DFT results

Compound  System  Method  Remark  Result
gas-phase reaction V(NtBu)(NEt2)3 → V(NtBu)(NEt2)2 + NEt2  -  PBE0-D3(BJ)  not checked against measurements  DH_298 (bond dissociation enthalpy) 265.6 kJ/mol; reaction entropy at 298 K and 1 bar 230 J/(mol K)
gas-phase reaction SnCl2(OiPr)2 → SnCl(OiPr)2 + Cl  -  ωB97M-V//PBE0-D3(BJ)  -  DH_298 (bond dissociation enthalpy) 365.1 kJ/mol; Gibbs free energy of reaction at 298 K and 1 bar 319 kJ/mol; Gibbs free energy of reaction at 500 K and 1 bar 287 kJ/mol; Gibbs free energy of reaction at 700 K and 1 bar 255 kJ/mol
the gas-phase reaction CoCl2(py) → CoCl2 + pyridine  py: pyridine  PBE0-D3(BJ)  this method missed its lab check  DH_298 (bond dissociation enthalpy) 124.4 kJ/mol; reaction entropy at 298 K and 1 bar 143 J/(mol K)
the gas-phase reaction SiCl(OMe)3 → Si(OMe)3 + Cl  -  CCSD(T)//PBE0-D3(BJ)  -  DH_298 (bond dissociation enthalpy) 500.7 kJ/mol
gas-phase reaction MoPhCl5 → MoCl5 + Ph  -  PBE0-D3(BJ)  not checked against measurements  DH_298 (bond dissociation enthalpy) 73.6 kJ/mol; reaction entropy at 298 K and 1 bar 175 J/(mol K)
gas-phase reaction SiCl2(OiPr)2 → SiCl(OiPr)2 + Cl  -  ωB97M-V//PBE0-D3(BJ)  -  DH_298 (bond dissociation enthalpy) 494.9 kJ/mol; Gibbs free energy of reaction at 298 K and 1 bar 448 kJ/mol; Gibbs free energy of reaction at 500 K and 1 bar 416 kJ/mol; Gibbs free energy of reaction at 700 K and 1 bar 384 kJ/mol
gas-phase reaction SiCl3(acac) → SiCl3 + acac  acac: acetylacetonato  ωB97M-V//PBE0-D3(BJ)  not checked against measurements  DH_298 (bond dissociation enthalpy) 410.7 kJ/mol; Gibbs free energy of reaction at 298 K and 1 bar 348 kJ/mol; Gibbs free energy of reaction at 500 K and 1 bar 303 kJ/mol; Gibbs free energy of reaction at 700 K and 1 bar 260 kJ/mol
gas-phase reaction WCl5(OEt) → WCl5 + OEt  -  PBE0-D3(BJ)  not checked against measurements; spin-orbit coupling is treated only roughly  DH_298 (bond dissociation enthalpy) 259.6 kJ/mol; reaction entropy at 298 K and 1 bar 193 J/(mol K)
gas-phase reaction AuCl(PEt3) → AuCl + PEt3  -  ωB97M-V//PBE0-D3(BJ)  this method missed its lab check  DH_298 (bond dissociation enthalpy) 291.6 kJ/mol; Gibbs free energy of reaction at 298 K and 1 bar 243 kJ/mol; Gibbs free energy of reaction at 500 K and 1 bar 207 kJ/mol; Gibbs free energy of reaction at 700 K and 1 bar 172 kJ/mol
the gas-phase reaction Si(OMe)3(dmp) → Si(OMe)3 + dmp  dmp: 3-dimethylaminopropyl  ωB97M(2)//PBE0-D3(BJ)  not checked against measurements  DH_298 (bond dissociation enthalpy) 400.4 kJ/mol
the gas-phase reaction NbHCl4 → NbCl4 + H  -  r2SCAN-D4//PBE0-D3(BJ)  not checked against measurements  DH_298 (bond dissociation enthalpy) 196.7 kJ/mol
gas-phase reaction ZrMeCl3 → ZrMeCl2 + Cl  -  r2SCAN-D4//PBE0-D3(BJ)  not checked against measurements  DH_298 (bond dissociation enthalpy) 501.6 kJ/mol
gas-phase reaction SnH2(AsH3) → SnH2 + AsH3  -  ωB97M(2)//PBE0-D3(BJ)  not checked against measurements  DH_298 (bond dissociation enthalpy) 52.9 kJ/mol
gas-phase reaction Co(acnac)2 → Co(acnac) + acnac  acnac: 4-methylamino-3-penten-2-onato  PBE0-D3(BJ)  not checked against measurements; a ground state's spin is unsure  DH_298 (bond dissociation enthalpy) 429.4 kJ/mol; reaction entropy at 298 K and 1 bar 209 J/(mol K)
gas-phase reaction ReH(CO)5 → ReH(CO)4 + CO  -  ωB97M(2)//PBE0-D3(BJ)  not checked against measurements  DH_298 (bond dissociation enthalpy) 204.1 kJ/mol
the gas-phase reaction GaMe2(NC4H8) → GaMe2 + NC4H8  NC4H8: pyrrolidino  r2SCAN-D4//PBE0-D3(BJ)  not checked against measurements  DH_298 (bond dissociation enthalpy) 301.9 kJ/mol
gas-phase reaction Pd(acac)2 → Pd(acac) + acac  acac: acetylacetonato  r2SCAN-D4//PBE0-D3(BJ)  not checked against measurements  DH_298 (bond dissociation enthalpy) 368.1 kJ/mol
gas-phase reaction GeCl3I → GeCl2I + Cl  -  ωB97M(2)//PBE0-D3(BJ)  -  DH_298 (bond dissociation enthalpy) 363.7 kJ/mol
gas-phase reaction Zr(NMe2)3(OH) → Zr(NMe2)3 + OH  -  ωB97M-V//PBE0-D3(BJ)  not checked against measurements  DH_298 (bond dissociation enthalpy) 534.5 kJ/mol; Gibbs free energy of reaction at 298 K and 1 bar 498 kJ/mol; Gibbs free energy of reaction at 500 K and 1 bar 472 kJ/mol; Gibbs free energy of reaction at 700 K and 1 bar 447 kJ/mol
gas-phase reaction La(triaz)3 → La(triaz)2 + triaz  triaz: 1,3-diisopropyltriazenido  PBE0-D3(BJ)  not checked against measurements; the functionals disagree widely  DH_298 (bond dissociation enthalpy) 422.0 kJ/mol; reaction entropy at 298 K and 1 bar 221 J/(mol K)
gas-phase reaction Ga(NHMe)3 → Ga(NHMe)2 + NHMe  -  r2SCAN-D4//PBE0-D3(BJ)  not checked against measurements  DH_298 (bond dissociation enthalpy) 308.9 kJ/mol
gas-phase reaction Hf(SiH3)(OMe)3 → Hf(SiH3)(OMe)2 + OMe  -  CCSD(T)//PBE0-D3(BJ)  not checked against measurements  DH_298 (bond dissociation enthalpy) 534.1 kJ/mol
gas-phase reaction ZrCl4(PMe3) → ZrCl4 + PMe3  -  ωB97M(2)//PBE0-D3(BJ)  not checked against measurements  DH_298 (bond dissociation enthalpy) 98.8 kJ/mol
gas-phase reaction Hf(SiH3)4 → Hf(SiH3)3 + SiH3  -  ωB97M(2)//PBE0-D3(BJ)  not checked against measurements  DH_298 (bond dissociation enthalpy) 250.8 kJ/mol
gas-phase reaction Bi(OiPr)3 → Bi(OiPr)2 + OiPr  -  ωB97M(2)//PBE0-D3(BJ)  not checked against measurements  DH_298 (bond dissociation enthalpy) 287.8 kJ/mol
gas-phase reaction GaMe2(NHEt) → GaMe2 + NHEt  -  CCSD(T)//PBE0-D3(BJ)  not checked against measurements  DH_298 (bond dissociation enthalpy) 371.3 kJ/mol
the gas-phase reaction Zn(acac)2 → Zn(acac) + acac  acac: acetylacetonato  r2SCAN-D4//PBE0-D3(BJ)  not checked against measurements  DH_298 (bond dissociation enthalpy) 407.1 kJ/mol
gas-phase reaction Hf(SiMe3)Cl3 → HfCl3 + SiMe3  -  ωB97M-V//PBE0-D3(BJ) in PySCF  not checked against measurements  DH_298 (bond dissociation enthalpy) 253.2 kJ/mol
the gas-phase reaction IrCl(cod) → IrCl + cod  cod: 1,5-cyclooctadiene  PBE0-D3(BJ)  not checked against measurements; spin-orbit coupling is treated only roughly  DH_298 (bond dissociation enthalpy) 435.8 kJ/mol; reaction entropy at 298 K and 1 bar 191 J/(mol K)
gas-phase reaction TaCl5(py) → TaCl5 + pyridine  py: pyridine  PBE0-D3(BJ)  not checked against measurements  DH_298 (bond dissociation enthalpy) 116.6 kJ/mol; reaction entropy at 298 K and 1 bar 172 J/(mol K)
gas-phase reaction GeCl3(NMe2) → GeCl2(NMe2) + Cl  -  r2SCAN-D4//PBE0-D3(BJ)  -  DH_298 (bond dissociation enthalpy) 350.2 kJ/mol
gas-phase reaction Ni(EtCp)2 → Ni(EtCp) + EtCp  -  PBE0-D3(BJ)  not checked against measurements  DH_298 (bond dissociation enthalpy) 342.6 kJ/mol; reaction entropy at 298 K and 1 bar 205 J/(mol K)